DFT results

* ordered GaTe0.5Se0.25S0.25 (P3m1), neutral vacant gallium site (site 4 of 4), supercell of 32 atoms: PBE+D3(BJ) mean outward relaxation of the nearest neighbours around the defect -0.575 angstrom, largest atomic shift in the host crystal 1.213 angstrom
* Sc2Ca2CP2 (P-6m2): r2SCAN lattice parameter a 3.936 angstrom, cell length c 11.59 angstrom
* Ge3SSeTe, indium replacing germanium (next to 3 Se) in a sheet, site fraction 1/12: rev-vdW-DF2 (remark: doubtful) substitutional energy -0.52 eV
* ordered Zn2Sn0.5Si0.5O4 (F-43m): HSE06 theoretical width of the largest electronic gap close to E_F 3.280 eV, theoretical energy gap between occupied and unoccupied states 3.280 eV
* PdRuSi4 (R-3m), germanium replacing silicon (10-fold site), site fraction 1/16: PBE substitutional energy 0.41 eV
* KH2OBr3 (Pc): HSE06@PBE theoretical width of the largest electronic gap close to E_F 3.488 eV, theoretical energy gap between occupied and unoccupied states 3.488 eV
* GeSb2Te4 (R-3m), (10-11) surface, 3.7 Å film: PBEsol work function Φ 4.89 eV
* PdFe (R-3m), (10-10) face, 6.3 Å thick: PBE DOS near E_F (about ±0.2 eV) 0.856 states/eV per atom, spin polarization near the Fermi level -63.72 %, maximum spin magnetic moment on a single atom 3.037 μ_B
* AgLaF4 (R-3m), (11-20) face, 6.2 Å thick: PBEsol ionisation energy 5.55 eV
* Al3AsSb2 (Imm2), (010) face, 6.4 Å thick: r2SCAN surface energy σ 0.72 J/m^2
* 4H-Ge, (0001) face, 20.0 Å film with H-terminated surfaces: PBE work function Φ 4.33 eV
* Mg2AsI (P3m1), Li substituting for Mg (3-fold site), under -0.75% of biaxial strain in the (0001) plane (on the ordered crystal's own axes), 1 in 18: PBEsol substitutional energy 0.94 eV
* rhombohedral AlBiO3, (11-20) face, 10.8 Å thick: PBEsol (remark: doubtful: it includes the strain energy of another functional's geometry) surface energy σ 1.38 J/m^2
* BiPd3SbSe2 (C2/m): PBE heat of formation -0.37 eV atom⁻¹
* AlSc3Y2La2O12 (P-4): PBE (remark: doubtful: it includes the strain energy of another functional's geometry) heat of formation -3.35 eV atom⁻¹
* ilmenite NbLiO3, (0001) face, 9.4 Å thick: PBE (remark: doubtful: it includes the strain energy of another functional's geometry) surface energy σ 0.32 J/m^2